Computed values

Crystal & Space group & System & Method & Remark & Substitution energy [eV] \\
\hline
tetragonal O$_{6}$V$_{2}$W & No. 136 & Ag incorporated on the W sublattice (Ag$_{W}$), 1 out of 4 & r²SCAN & doubtful: it includes the strain energy of another functional's geometry & 4.64 \\
TiSe2 & - & P substituting for Se in a sheet, 1 in 24 & HSE06 & doubtful: it includes the strain energy of another functional's geometry & 1.72 \\
monoclinic CaCdI$_{4}$ & No. 12 & Se incorporated on the I sublattice (SeI) (next to 1 Ca and 2 Cd), 1 out of 24 & PET-OMat-S+D3(BJ) (machine-learned potential) & - & 1.61 \\
trigonal AlCNbZr & No. 164 & Ge incorporated on the Al sublattice (GeAl), 1 out of 8 & TM & doubtful: it includes the strain energy of another functional's geometry & -0.65 \\
triclinic HgMgS$_{2}$ & No. 1 & Ag incorporated on the Mg sublattice (AgMg) (site 1 of 2), 1 out of 8 & r²SCAN & - & 4.00 \\
BaSi4O9 & P-6c2 & Co substituting for Si (6-fold site), 1 in 8 & HSE06 & - & 7.11 \\
orthorhombic BaCaS$_{3}$Zn & No. 63 & Ga incorporated on the Zn sublattice (GaZn), 1 out of 6 & PET-OMat-S (machine-learned potential) & - & 0.71 \\
InGaN2 & Pm & Cd substituting for Ga (site 2 of 3), 1 in 6 & PBEsol+D3(BJ) & doubtful: it includes the strain energy of another functional's geometry & 3.32 \\